According to r2SCAN meta-GGA, Na2ReN3 [Cmc21] has a rhenium 5d occupation number per atom of 4.3, a band center ε_5d − E_VBM of occupied Re states of -4.24 eV, a nitrogen 2p occupation number per atom of 4.1 and a band center ε_2p − E_VBM of occupied N states of -2.29 eV.
According to r2SCAN meta-GGA, the 119Sn Mössbauer spectrum of Sr₃Mg₂Sn₉ [Immm] has an average isomer shift relative to CaSnO₃ or SnO₂ of 2.43 mm/s.
According to r2SCAN meta-GGA, Ti₄Ni₃Pd [R3̄m] has a real part ε1 of the complex permittivity for 633 nm light of 2.6 and an ε2 at 633 nm of 11.
According to r2SCAN meta-GGA, Mg₃Ge₂ [P4₃2₁2] has a bare intraband plasma frequency ħω_p of 3.06 eV, a smallest principal Drude plasma energy ħω_p of 2.98 eV, a lowest bulk plasmon energy of 14.45 eV, a plasmonic quality factor −ε1/ε2 at 633 nm of 0.09, a solar absorptance at zero transmittance of 35 % and a visible light transmittance of a 10 nm film of 13 %.
According to r2SCAN meta-GGA, Ti4C2BiAs [P-6m2] has an Im ε_inter at ħω = 0.5 eV of 67, an Im ε_inter at ħω = 0.75 eV of 51, an Im ε_inter at ħω = 1 eV of 48, an Im ε_inter at ħω = 1.25 eV of 31, an Im ε_inter at ħω = 1.5 eV of 18 and an Im ε_inter at ħω = 2 eV of 17.
At the r2SCAN meta-GGA level, Ba₃Al₂Ge₃ [Cmcm] shows a real part ε1 of the complex permittivity for 633 nm light of 13 and an ε2 at 633 nm of 18.
According to r2SCAN meta-GGA, Al₂PuAmO₆ [Cm] has an E_f of -3.37 eV atom⁻¹.
According to r2SCAN meta-GGA, ScRh₂Si₃ [I4/mmm] has an average QTAIM atomic volume of Sc of 11.3 Å^3, an average QTAIM atomic volume of Rh of 20.8 Å^3 and an average QTAIM atomic volume of Si of 14.2 Å^3.